Crystal, System, Method, Remark, ¹⁷O quadrupolar coupling constant C_Q [MHz], Asymmetry parameter η of the electric field gradient tensor
amorphous InGaZnO₄ with a low mass density of 4.75 g cm⁻³, "O atom (bonded to 1 In, 1 Ga and 1 Zn; 3.14 Å from the defect) at interstitial H (charge -1; as H on metal; nearest metals Zn at 1.7 Å, In at 2.2 Å, In at 2.2 Å, Ga at 2.9 Å and In at 3.3 Å)", DFT-r2SCAN, such values missed their lab check; a learned potential made the glass; usually not the lowest form at this charge; includes a lasting rearrangement of the glass, 4.39, 0.35